First-principles data

Formula & Space group & Case & Theory & Remark & ΔE_sub [eV] \\
\hline
Sn4PbTe5 & C2/m & tin-site silver (AgSn) (site 2 of 2), on 1 of 12 sublattice sites & HSE06 & doubtful: it includes the strain energy of another functional's geometry & 0.37 \\
chalcopyrite CuAlS2 & I-42d & Ge substituting for Al, 1 in 8 & LDA & doubtful: it includes the strain energy of another functional's geometry & 2.89 \\
Mo2W3Ta3 & Amm2 & tantalum-site niobium (NbTa) (next to 2 Mo, 2 Ta and 4 W), on 1 of 12 sublattice sites & HSE06 & - & 0.04 \\
Pd3S & Cmcm & sulfur-site phosphorus (PS), on 1 of 8 sublattice sites & PBEsol & - & -0.52 \\
Bi3SbSeTe5 & R3m & selenium-site sulfur (SSe), on 1 of 4 sublattice sites & HSE06+D3(BJ) & - & -0.01 \\
Al4In2As3Sb3 & P1 & arsenic-site tin (SnAs) (next to 3 Al and 1 In), on 1 of 6 sublattice sites & LDA & doubtful: it includes the strain energy of another functional's geometry & 1.31 \\
CuAg2PS4 & I-4 & phosphorus-site germanium (GeP), on 1 of 4 sublattice sites & vdW-DF2 & - & -0.14 \\
VNbTa2N4 & Pmm2 & nitrogen-site oxygen (O_N) (next to 1 Nb, 3 Ta and 2 V), on 1 of 16 sublattice sites & r2SCAN & - & -1.12 \\